Calculated properties

Within DD-RSH-CAM, a Zr-on-Ge substitution (ZrGe) in alpha-quartz germanium oxide (remark: less sure for a partly filled d or f shell; a charge may not be stable; the host's gap may be too wide) is found to have a transition level above valence band (+1/0) of 2.30 eV and a transition level below conduction band (+1/0) of 6.37 eV.

Within transition-state theory on HSE06-D3(BJ)//r²SCAN+rVV10, the reaction [C4H9S]* + MoCl5 → Cl* + [C4H9S]MoCl4 at a full inhibitor layer of butanethiol (bound by BuSH + OH* → C4H9S* + H2O; 3.0 per nm²), less one molecule per cell, on hydroxylated monoclinic ZrO$_{2}$($\bar{1}$11) facet bearing 4.5 bridging OH groups per square nanometer (in-plane cell area 1.33 nm², pressure of the gas 10 Pa) (remark: not checked against measurements; no saddle was found; the products lie above the transition state; with estimated vibrations) is found to have a log10 of the reaction probability per collision (400 °C) of 0.0.

orthorhombic yttrium monosilicide (YSi) [No. 63] (off-stoichiometric, +0.2 at.% Y) was studied in PBEsol + dilute-defect thermodynamics (remark: the same calculation in r2SCAN missed its lab check on diffusion in compounds; a lower path may exist), where its effective activation energy at 300 °C of diffusion by the Si vacancy, formation plus migration (along a) equals 4.71 eV, its effective activation energy at 300 °C of diffusion by the Si antisite-vacancy pair, formation plus migration (along a) equals 11.49 eV, its effective activation energy at 300 °C of diffusion by the divacancy, formation plus migration (along a) equals 5.65 eV and its effective activation energy at 300 °C of diffusion by the Si interstitial, formation plus migration (along a) equals 5.98 eV.

cubic germanium (Ge) [No. 227] (relaxed (111)[11$\bar{2}$] shear, constant hydrostatic P = 4 GPa, stress and strain measured from the pressurized state) was studied in DFT (PBEsol), where its true shear stress (at 1.4% shear strain) equals 0.60 GPa, its true shear stress (at 3.5% shear strain) equals 1.43 GPa, its true shear stress (at 7% shear strain) equals 2.61 GPa, its true shear stress (at 10.5% shear strain) equals 3.47 GPa, its true shear stress (at 14% shear strain) equals 3.98 GPa and its true shear stress (at 17.5% shear strain) equals 4.35 GPa.

A F interstitial (F$_{\mathrm{i}}$) in tetragonal intermetallic Ru$_{2}$Al$_{3}$ [No. 139] (ground-state configuration, F adjacent to 3 Al and 1 Ru, F$_{2}$ gas as the F reservoir) was studied in r²SCAN+rVV10 on rescaled r²SCAN geometries (remark: not checked against measurements), where its solution energy (without zero-point energy) equals -0.35 eV and its solution energy (with zero-point energy from r2SCAN) equals -0.33 eV.

An O atom (bonded to 2 In and 1 Ga; 2.79 Å from the defect) at an O vacancy holding one H (charge +1; as H on metal; the missing O was bonded to 3 In; nearest metals In at 2.0 Å, In at 2.1 Å, In at 2.2 Å, In at 3.2 Å and Ga at 3.6 Å) in amorphous In-Ga-Zn oxide (In:Ga:Zn = 3:1:1) was studied in r2SCAN meta-GGA (remark: not checked against measurements; a learned potential made the glass; without the cell's charged background, about 0.2 eV higher per unit of positive charge; with the core hole its sign may differ), where its initial-state O 1s binding-energy shift (relative to its element's mean in the defect-free film) equals 0.26 eV and its initial-state O 1s binding-energy shift (relative to the same atom without the defect) equals 0.22 eV.

Within r2SCAN meta-GGA, a Zn atom (bonded to 4 O at 1.88 to 2.22 Å) in InGaZnO$_{4}$ (amorphous, quench rate = 3 K/ps) (sample 2, generated by quenching, no defect introduced) (remark: such values missed their lab check; a learned potential made the glass) is found to have a quadrupole coupling C_Q of ⁶⁷Zn of 32.6 MHz and a field-gradient asymmetry η of 0.78.

Within optB88-vdW//rev-vdW-DF2, the dissociation of adsorbed O$_{2}$ into 2 O adatoms on Ru(10$\bar{1}$5) with C$_{2}$H$_{5}$ preadsorbed at 5.9 nm⁻² (lateral cell area: 1.35 nm²) (remark: not checked against measurements; it may split as it lands; the layer rearranges into a lower form than its reference; the layer has a lower arrangement that the search missed; the search may have missed a lower arrangement of the layer) is found to have a reaction energy (each species adsorbed separately) of -3.49 eV.

Within HISS, the complex formed by a vacant O site and a La-on-Hf substitution (VO–LaHf) in monoclinic hafnium dioxide [No. 14] (O site, CN = 3 (Hf), d$_{avg}$ = 2.08 Å, M = 0 μB (q = -1), 1 μB (q = -2)) (remark: this method missed its lab check) is found to have a transition level above valence band (-1/-2) of 6.25 eV and a transition level below conduction band (-1/-2) of 0.32 eV.

e + CrOF$_{3}$ → F + CrOF$_{2}$+ + 2e (dissociative ionization, gas phase) was studied in r²SCAN-D4//ωB97X-D3(BJ) (remark: not checked against measurements; the double hybrid and the other functionals disagree), where its thermochemical threshold energy at 0 K equals 14.84 eV.

Within DFT (PBEsol), diffusion of the Al vacancy along the metastable form of the Σ5 (310)[001] symmetric tilt grain boundary in θ-CuAl2 (remark: not checked against measurements; metastable, as the host can rebuild around the defect) is found to have a migration barrier (along [001]) of 0.49 eV, a migration barrier (along [1-30]) of 1.00 eV, a migration barrier in the easiest direction minus the bulk's of -0.03 eV and a migration barrier in the easiest direction minus the bulk's, plus the segregation energy of -1.12 eV.

Within PBE0-D3(BJ) on r²SCAN+rVV10 geometries, the reaction Si-Si + HF → Si-F + H-Si of one molecule with one Si-Si bond in Si$_{40}$O$_{70}$ model of amorphous SiOₓ with x = 1.75 (for one 2.32 Å bond taken as typical, between an attacked Si with 3 O and 1 Si nearest neighbours and a leaving Si with 3 O and 1 Si at 104°, 114° and 115° to the bond) (remark: barely checked against measurements; the glass is a bond-switching model; other bonds change too; probably about 0.2 eV too low, to judge by coupled cluster on molecules) is found to have a transition-state energy (relative to the free gas and the empty glass) of 1.47 eV and an activation barrier (from the molecule's lowest state beside the bond) of 1.92 eV.

polar orthorhombic HfO$_{2}$ (space group Pca2_1) with 3.12% of the cations replaced by Ba and 6.25% by Nb (zero external stress, one Hf$_{29}$Nb$_{2}$BaO$_{64}$ SQS supercell, one domain, index 1 for the long axis and 3 for the polar axis, pointing along P relative to fluorite) was studied in DFT-LDA (remark: not checked against measurements), where its piezoelectric constant e33 equals -1.58 C/m², its piezoelectric constant e31 equals -1.52 C/m², its piezoelectric constant e32 equals -1.46 C/m², its piezoelectric constant e15 equals -0.14 C/m² and its piezoelectric constant e24 equals 0.81 C/m².

Within r²SCAN+rVV10, Pb on S's site in free-standing monolayer 2H-WS2 (remark: a lower bound, as the guest's own compounds aren't counted; not checked against measurements) is found to have a formation energy when neutral (W-rich, with Pb from fcc Pb) of 1.97 eV and a formation energy when neutral (S-rich, with Pb from fcc Pb) of 3.24 eV.

Within DFT (PBEsol), Mg/Hf co-substituted wurtzite AlN with cation-site fractions of 8.33% Mg and 8.33% Hf (cell relaxed to zero stress, single Al$_{40}$Mg$_{4}$Hf$_{4}$N$_{48}$ SQS, all units switched together via the layered hexagonal phase) (remark: the same calculation in r2SCAN+rVV10 missed its lab check; real films switch at far lower fields) is found to have an intrinsic coercive field from the path's steepest slope (forward) of 18.1 MV/cm and an intrinsic coercive field from the path's steepest slope (backward) of 17.0 MV/cm.

Within rev-vdW-DF2//r²SCAN+rVV10, the reaction N (adatom) + Ge (top layer) → N (top layer) + Ge (adatom) (an adatom's exchange into the top layer) on clean (001) surface of germanium with 2×1 periodicity (lateral cell area of 2.56 nm²) (remark: not checked against measurements) is found to have a reaction energy of -0.12 eV.